DFT results

Formula	Symmetry	Theory	Result
O₇SbTb₃	Cmcm	r2SCAN	first-neighbor distance r(Sb–O) 1.97 Å; first-neighbor distance r(Tb–O) 2.21 Å
Mg₃PtGa₃Ge₂ (magnesium platinum gallium germanide)	P-62m	r2SCAN	first-neighbor distance r(Ga–Ge) 2.59 Å; first-neighbor distance r(Pt–Ga) 2.61 Å; first-neighbor distance r(Mg–Pt) 2.70 Å
AlO₄SiTl	Pnma	r2SCAN	first-neighbor distance r(Si–O) 1.59 Å; first-neighbor distance r(Al–O) 1.71 Å; first-neighbor distance r(Tl–O) 2.81 Å
Zr₄InGaN₂ (zirconium indium gallium nitride)	P-6m2	r2SCAN	first-neighbor distance r(Zr–N) 2.27 Å; first-neighbor distance r(Zr–Ga) 2.91 Å; first-neighbor distance r(Zr–In) 3.12 Å
intermetallic Nb₈W	I4/mmm	r2SCAN	first-neighbor distance r(Nb–W) 2.81 Å; shortest Nb–Nb distance 2.85 Å
Ca₃Er₂UN₆ (calcium erbium uranium nitride)	C2/m	r2SCAN	first-neighbor distance r(U–N) 2.21 Å; first-neighbor distance r(Er–N) 2.39 Å; first-neighbor distance r(Ca–N) 2.50 Å
Fe2RuRh9	P4/mmm	r2SCAN	first-neighbor distance r(Fe–Rh) 2.64 Å; shortest Rh–Rh distance 2.67 Å; first-neighbor distance r(Ru–Rh) 2.67 Å
Sc₄C₂PH	Cmcm	r2SCAN	first-neighbor distance r(Sc–H) 2.01 Å; first-neighbor distance r(Sc–C) 2.25 Å; first-neighbor distance r(Sc–P) 2.62 Å